Simulation summary

AlGaAsSb (space group R3m), +2% biaxial (101̄0) strain at constant perpendicular cell length by GGA-PBEsol (remark: without LO-TO splitting) -> highest phonon wavenumber at q = 0 (without LO–TO splitting) 311 cm⁻¹
Cu₂InNaO₄ (space group Amm2) by MACE-MPA-0 (machine-learned potential) -> ΔEf -1.05 eV atom⁻¹
GaBAsSb (space group R3m) by GGA-PBEsol (remark: without LO-TO splitting) -> highest phonon wavenumber at q = 0 (without LO–TO splitting) 718 cm⁻¹
ZnMnTe₂ (space group R3̄m) by GGA-PBE -> DOS near EF (about ±0.2 eV) 0.484 states/eV per atom, average Fermi velocity 4.588 10⁵ m/s, spin polarization ratio near the Fermi energy 14.57 %, GH 21.12 GPa, polycrystalline Young's modulus (Hill) 55.50 GPa, elastic stiffness coefficient c11 77.34 GPa